DFT results

| Compound | Space group | Method | Result |
|---|---|---|---|
| ZnMnCr$_{4}$Se$_{8}$ | F-43m | DFT-HSE06 | theoretical lowest direct bandgap 1.81 eV |
| Pt2Al3 | P-3m1 | DFT-r2SCAN | average partial charge on platinum by Bader partitioning -3.13 e; average partial charge on aluminum by Bader partitioning 2.09 e |
| C$_{26}$H$_{34}$N$_{2}$O$_{4}$ | P1 | r²SCAN+rVV10 | electron effective mass 17.00 m0 |
| CaHfBr6 | P-31m | r²SCAN+rVV10 | hole eff. mass (ab plane) 1.9 m0; c-axis hole effective mass 6.2 m0 |